Calculated properties

crystal  symmetry  case  theory  remark  result
GaN  -  gallium-site iron paired with a missing gallium atom, total spin moment of 2 μB in the 0 charge state and 3 μB in the -1 charge state  r2SCAN + one-dimensional multiphonon theory with HSE06 coupling  the spin is unsure; may be a broken-symmetry spin state; from an extrapolated curve; other routes probably dominate; such values missed their lab check badly, and real capture can be far faster  direct non-radiative multiphonon capture cross-section for electrons at room temperature, defect initially in charge state 0 9.3e-24 cm²
Si  -  substitutional bismuth dopant paired with a substitutional carbon dopant, total spin moment of 1 μB in the 0 charge state and 0 μB in the -1 charge state  r2SCAN + one-dimensional multiphonon theory with HSE06 coupling  such values missed their lab check badly, and real capture can be far faster  direct non-radiative multiphonon capture cross-section for electrons at room temperature, defect initially in charge state 0 1.4e-14 cm²
CuAu-I ordered GaInAs2  P-4m2  gallium-site ruthenium, total spin moment of 0 μB in the +1 charge state and 1 μB in the 0 charge state  DD-r2SCAN + one-dimensional multiphonon theory with HSE06 coupling  other routes probably dominate; such values missed their lab check badly, and real capture can be far faster  direct non-radiative multiphonon capture cross-section for electrons at room temperature, defect initially in charge state +1 8.5e-17 cm²
hexagonal La2O3  P-3m1  lanthanum-site tin, net spin moment: 0 μB for charge +1, 1 μB for charge 0, metastable defect configuration for charge +1  r2SCAN + one-dimensional multiphonon theory with HSE06 coupling  one charge is never the lowest (negative U); the host also self-traps holes; such values missed their lab check badly, and real capture can be far faster  hole capture cross section by direct multiphonon emission at room temperature for the defect in charge state 0 3.5e-17 cm²
InP  -  antisite indium on the phosphorus sublattice, total spin moment of 2 μB in the 0 charge state and 1 μB in the -1 charge state  DD-r2SCAN + one-dimensional multiphonon theory with HSE06 coupling  from an extrapolated curve; other routes probably dominate; such values missed their lab check badly, and real capture can be far faster  direct non-radiative multiphonon capture cross-section for electrons at room temperature, defect initially in charge state 0 1.5e-19 cm²; hole capture cross section by direct multiphonon emission at room temperature for the defect in charge state -1 9e-23 cm²
anatase TiO2  -  titanium-site iron, total spin moment of 4 μB in the +2 charge state and 3 μB in the +1 charge state  r2SCAN + one-dimensional multiphonon theory with HSE06 coupling  the same atoms are lower as another defect; the spin is unsure; other routes probably dominate; such values missed their lab check badly, and real capture can be far faster  direct non-radiative multiphonon capture cross-section for electrons at room temperature, defect initially in charge state +2 1.6e-20 cm²
4H-SiC  -  carbon-site sulfur paired with a carbon self-interstitial, C k-site, spin moment 1 μB at q = +3, 0 μB at q = +2, not the ground-state structure at q = +2 but a metastable one  HSE06 + one-dimensional multiphonon theory  the pair isn't bound at some charges; the repulsion is overstated; such values missed their lab check badly, and real capture can be far faster  hole capture cross section by direct multiphonon emission at room temperature for the defect in charge state +2 4.2e-20 cm²; hole capture cross section by direct multiphonon emission at 150 K for the defect in charge state +2 1.8e-21 cm²; hole capture cross section by direct multiphonon emission at 450 K for the defect in charge state +2 1.7e-19 cm²; nonradiative hole capture coefficient at room temperature, direct multiphonon emission, for a centre initially in charge state +2 3.8e-13 cm³/s; thermal activation energy of σ_p near 300 K, hole capture by the defect in charge state +2 0.10 eV
cubic In2O3  -  indium-site magnesium, indium site having 6 oxygen neighbours, mean distance 2.19 Å, excess of spin-up over spin-down worth 1 μB at charge 0 and 0 μB at charge -1, charge -1 relaxed to a metastable form  HISS + one-dimensional multiphonon theory with HSE06 coupling  the same atoms are lower as another defect; the carrier changes its orbital on the way; such values missed their lab check badly, and real capture can be far faster  direct non-radiative multiphonon capture cross-section for electrons at room temperature, defect initially in charge state 0 1.4e-18 cm²
α-Al2O3  R-3c  interstitial Mo, net spin 1 μB at charge -1 and 0 μB at charge -2  HISS + one-dimensional multiphonon theory with HSE06 coupling  one charge is never the lowest (negative U); such values missed their lab check badly, and real capture can be far faster  direct non-radiative multiphonon capture cross-section for electrons at room temperature, defect initially in charge state -1 1.1e-18 cm²
ZrHfO4  Pc  hafnium-site iron, total spin moment of 5 μB in the +1 charge state and 6 μB in the 0 charge state  HSE06 + one-dimensional multiphonon theory  the same atoms are lower as another defect; the spin is unsure; the host also self-traps holes; such values missed their lab check badly, and real capture can be far faster  hole capture cross section by direct multiphonon emission at room temperature for the defect in charge state 0 8.3e-16 cm²; hole capture cross section by direct multiphonon emission at 150 K for the defect in charge state 0 1.2e-15 cm²; hole capture cross section by direct multiphonon emission at 450 K for the defect in charge state 0 6.9e-16 cm²; nonradiative hole capture coefficient at room temperature, direct multiphonon emission, for a centre initially in charge state 0 6.2e-09 cm³/s; thermal activation energy of σ_p near 300 K, hole capture by the defect in charge state 0 -0.01 eV
monoclinic ZrO2  -  zirconium-site platinum, net spin moment: 1 μB for charge -1, 0 μB for charge -2, metastable defect configuration for charge -2  r2SCAN + one-dimensional multiphonon theory with HSE06 coupling  one charge is never the lowest (negative U); the host also self-traps holes; from an extrapolated curve; other routes probably dominate; such values missed their lab check badly, and real capture can be far faster  hole capture cross section by direct multiphonon emission at room temperature for the defect in charge state -2 1.8e-22 cm²
hafnon (HfSiO4)  -  hafnium-site titanium, total spin moment of 1 μB in the -1 charge state and 2 μB in the -2 charge state  r2SCAN + one-dimensional multiphonon theory with HSE06 coupling  from an extrapolated curve; the repulsion is overstated; such values missed their lab check badly, and real capture can be far faster  direct non-radiative multiphonon capture cross-section for electrons at room temperature, defect initially in charge state -1 1.7e-20 cm²
GaAs  -  molybdenum at an interstitial site, total spin moment of 2 μB in the +2 charge state and 1 μB in the +1 charge state  DD-r2SCAN + one-dimensional multiphonon theory with HSE06 coupling  from an extrapolated curve; such values missed their lab check badly, and real capture can be far faster  hole capture cross section by direct multiphonon emission at room temperature for the defect in charge state +1 2.3e-16 cm²
MgO  -  magnesium-site lead, total spin moment of 0 μB in the +2 charge state and 1 μB in the +1 charge state  DD-r2SCAN + one-dimensional multiphonon theory with HSE06 coupling  from an extrapolated curve; other routes probably dominate; such values missed their lab check badly, and real capture can be far faster  direct non-radiative multiphonon capture cross-section for electrons at room temperature, defect initially in charge state +2 1.1e-20 cm²
AlN  -  nitrogen-site sulfur paired with a missing aluminum atom, total spin moment of 3 μB in the +1 charge state and 2 μB in the 0 charge state  DD-r2SCAN + one-dimensional multiphonon theory with HSE06 coupling  the spin is unsure; such values missed their lab check badly, and real capture can be far faster  hole capture cross section by direct multiphonon emission at room temperature for the defect in charge state 0 2.2e-18 cm²
orthorhombic HfO2  Pca2_1  oxygen-site carbon, O site, CN = 4 (Hf), d_avg = 2.18 Å, M = 1 μB (q = +5), 0 μB (q = +4)  r2SCAN + one-dimensional multiphonon theory with HSE06 coupling  it has rearranged away from the named sites; one charge is never the lowest (negative U); an unsure charge correction; a lower structure may be missing; the repulsion is overstated; such values missed their lab check badly, and real capture can be far faster  hole capture cross section by direct multiphonon emission at room temperature for the defect in charge state +4 2.6e-22 cm²
monoclinic Ga2O3  -  gallium-site lithium paired with a missing oxygen atom, Ga site with 4 O neighbours at a mean 1.84 Å and O site with 3 Ga neighbours at a mean 1.91 Å, magnetic moment 2 μ_B at q = +2 and 1 μ_B at q = +1  HSE06 + one-dimensional multiphonon theory  the carrier changes its orbital on the way; the host also self-traps holes; from an extrapolated curve; the repulsion is overstated; such values missed their lab check badly, and real capture can be far faster  hole capture cross section by direct multiphonon emission at room temperature for the defect in charge state +1 7.4e-21 cm²; hole capture cross section by direct multiphonon emission at 150 K for the defect in charge state +1 1.4e-22 cm²; hole capture cross section by direct multiphonon emission at 450 K for the defect in charge state +1 5e-20 cm²; nonradiative hole capture coefficient at room temperature, direct multiphonon emission, for a centre initially in charge state +1 4.5e-14 cm³/s; thermal activation energy of σ_p near 300 K, hole capture by the defect in charge state +1 0.13 eV
cubic Y2O3  Ia-3  Zr on Y's site, on the Y site with 6 O neighbours at a mean 2.28 Å, net spin 1 μB at charge 0 and 0 μB at charge -1, in a metastable form at charge 0  r2SCAN + one-dimensional multiphonon theory with HSE06 coupling  such values missed their lab check badly, and real capture can be far faster  direct non-radiative multiphonon capture cross-section for electrons at room temperature, defect initially in charge state 0 7.7e-17 cm²
zinc-blende SiGe  F-43m  B on Si's site next to a vacancy of Si, an ordered alloy, net spin 2 μB at charge -1 and 1 μB at charge -2  r2SCAN + one-dimensional multiphonon theory with HSE06 coupling  the spin is unsure; the pair isn't bound at some charges; such values missed their lab check badly, and real capture can be far faster  direct non-radiative multiphonon capture cross-section for electrons at room temperature, defect initially in charge state -1 3.2e-17 cm²
C-type Sc2O3  -  missing scandium atom, Sc site, CN = 6 (O), d_avg = 2.12 Å, M = 0 μB (q = +1), 1 μB (q = 0)  HISS + one-dimensional multiphonon theory with HSE06 coupling  the spin is unsure; may be a broken-symmetry spin state; from an extrapolated curve; near or past the s-wave limit, so it only shows fast capture; such values missed their lab check badly, and real capture can be far faster  hole capture cross section by direct multiphonon emission at room temperature for the defect in charge state 0 1.1e-14 cm²
β-Si3N4  P63/m  vacancy of Si next to interstitial H, net spin 1 μB at charge -2 and 0 μB at charge -3  r2SCAN + one-dimensional multiphonon theory with HSE06 coupling  one charge is never the lowest (negative U); from an extrapolated curve; other routes probably dominate; such values missed their lab check badly, and real capture can be far faster  hole capture cross section by direct multiphonon emission at room temperature for the defect in charge state -3 1.2e-19 cm²
rutile SnO2  P4_2/mnm  tin-site ruthenium, total spin moment of 3 μB in the +1 charge state and 2 μB in the 0 charge state  r2SCAN + one-dimensional multiphonon theory with HSE06 coupling  other routes probably dominate; depends on where the coupling is taken; such values missed their lab check badly, and real capture can be far faster  hole capture cross section by direct multiphonon emission at room temperature for the defect in charge state 0 9.9e-18 cm²
GaP  -  gallium-site nickel, total spin moment of 3 μB in the 0 charge state and 2 μB in the -1 charge state  DD-r2SCAN + one-dimensional multiphonon theory with HSE06 coupling  from an extrapolated curve; such values missed their lab check badly, and real capture can be far faster  hole capture cross section by direct multiphonon emission at room temperature for the defect in charge state -1 5.4e-16 cm²
zinc-blende BAs  -  boron-site copper, total spin moment of 2 μB in the 0 charge state and 1 μB in the -1 charge state  HSE06 + one-dimensional multiphonon theory  the spin is unsure; the carrier changes its orbital on the way; from an extrapolated curve; other routes probably dominate; such values missed their lab check badly, and real capture can be far faster  hole capture cross section by direct multiphonon emission at room temperature for the defect in charge state -1 2.6e-16 cm²; hole capture cross section by direct multiphonon emission at 150 K for the defect in charge state -1 2.9e-17 cm²; hole capture cross section by direct multiphonon emission at 450 K for the defect in charge state -1 1.1e-15 cm²; nonradiative hole capture coefficient at room temperature, direct multiphonon emission, for a centre initially in charge state -1 4.3e-09 cm³/s; thermal activation energy of σ_p near 300 K, hole capture by the defect in charge state -1 0.09 eV